DFT results

compound, symmetry, theory, average of the 8 shortest interatomic distances from the Zr site [angstrom]
monoclinic Hf2ZrNiSi4, Pm, r²SCAN, 2.830
monoclinic WZr3SeTe7, Pm, r²SCAN+rVV10, 3.097